When an O atom (bonded to 3 In; 3.74 Å from the defect) at an O vacancy holding one H (charge -1; as H on metal; the missing O was bonded to 1 In, 1 Ga and 2 Zn; nearest metals Zn at 1.9 Å, Ga at 1.9 Å, In at 2.3 Å, Zn at 2.4 Å and Ga at 3.5 Å) in low-density amorphous structure of InGaZnO4 at 5.53 grams per cubic centimetre is calculated with HSE06 on r2SCAN geometries (remark: such values missed their lab check; a learned potential made the glass; it may ionize in a larger cell; metals trap two of the electrons, and in HSE06 such forms are almost never as stable as charge +1), the nuclear quadrupole coupling constant C_Q of ¹⁷O is 5.40 MHz.